Simulation summary

MoTaS$_2$Se$_2$ (space group P3m1), under 6 GPa
functional: LDA+SOC
density of states within about 0.2 eV of the Fermi level: 0.429 states/eV per atom